At the r2SCAN meta-GGA level, BrN3Sr (P21/m) shows an average Br-site bond length (16 nearest neighbors) of 3.416 angstrom.